Computed values

PBEsol predicts that Co_W-V_W in bcc W (in the most stable geometry along its diffusion pathway) has a local magnetic moment on the solute atom of 1.2 μ_B and a total magnetization change on defect formation of 1.4 μ_B.
ωB97M-V//r²SCAN+rVV10 gives the reaction O-H* + HfCp2Cl2 → O-Hf(C5H5)2Cl* + HCl (HfCp2Cl2 = dichlorobis(cyclopentadienyl)hafnium) at a full inhibitor layer of aniline (bound by aniline + OH* → C6H6N* + H2O; 4.2 per nm²), less one molecule per cell, on amorphous HfO2 with 6.7 OH/nm² (simulation cell cross-section 1.19 nm²) (remark: not checked against measurements; a surface atom is drawn up, over an unknown barrier; one patch of a glass that a learned potential made) a reaction energy to the fully separated products, referenced to the separated reactants of 1.41 eV.
PBEsol gives [1-100] symmetric tilt grain boundary with (22-43) boundary plane in hcp Os (remark: not checked against measurements) a work of separation, W_sep of 6.01 J m⁻².
HSE06 predicts that the Fe_Si defect in beta-Si3N4 (charge 0, spin 2, about Cs symmetry, nucleus: N with 2 Si at 1.73 to 1.74 Å and 1 Fe at 1.81 Å, 1.81 Å from the atom with the most spin) (remark: the ground state is unsure) has an isotropic part of the nitrogen-14 hyperfine tensor of -1.24 MHz, a ¹⁴N anisotropic hyperfine constant b (A∥ = a + 2b) of -2.47 MHz, a Voronoi spin population of the atom of -0.033 electrons, an atomic s spin population ρ_s (PAW sphere) of -0.003 electrons and an integrated p spin density inside the atomic PAW sphere of -0.040 electrons.
rev-vdW-DF2 gives MoOCl3 adsorbed on Mo(110) precovered with 5.3 Cl per nm² (1.12 nm² cell) (remark: this method missed its lab check on clean surfaces; the layer rearranges into a higher form than its reference, and a lower one may exist; it may split as it lands; an adsorbed state may be short-lived) a ΔΔE_ads vs. clean surface (positive = weaker binding) of 1.52 eV.
PBE0-D3(BJ)//ωB97X-D3(BJ) gives gaseous GaCl2Br (name: bromodichlorogallium) an IP_vert of 11.02 eV.
r²SCAN on HSE06 geometries gives V_Si-F_i in 4H-SiC (4H polytype, charge 0, spin 3/2, on the hexagonal site of Si, about Cs symmetry, nucleus: C with 4 Si at 1.87 to 1.89 Å, 2.87 Å from the atom with the most spin, mean of 3 alike) (remark: a state with opposed spins is lower; not HSE06's ground state; in a test radical the isotropic part was over 25% off the all-electron value) an A_iso(¹³C) of 7.00 MHz and a dipolar ¹³C hyperfine coupling constant T (A∥ = a_iso + 2T) of 1.40 MHz.
r²SCAN with semicore states gives a Zn atom (bonded to 5 O at 1.97 to 2.28 Å) in non-crystalline In–Ga–Zn oxide with [In]:[Ga]:[Zn] = 1:2:1 (sample 2, generated by quenching, no defect introduced) (remark: such values missed their lab check; a learned potential made the glass) a C_Q(⁶⁷Zn) of 21.7 MHz.